monoclinic HfO2 (P21/c), La on Hf's site next to interstitial Li
functional: DFT (r2SCAN)
remark: some electrons of La_Hf–Li_i(-1) may be the host's own
binding energy (positive if they attract) (La_Hf(-1) + Li_i(0) → La_Hf–Li_i(-1)): 0.17 eV